{"formula": "HfZrO4", "sg": "Pc", "case": "C on O's site, on the O site with 2 Hf + 2 Zr neighbours at a mean 2.19 Å, net spin 0 μB at charge +4 and 1 μB at charge +3, in a metastable form at charge +4", "xc": "HSE06", "remark": "it has rearranged away from the named sites; the host also self-traps holes; such energies were too low in their lab check", "photon energy of vertical emission on hole capture at charge +3, if radiative [eV]": 1.04, "vertical hole photoionization energy of the defect in charge state +4 [eV]": 3.97}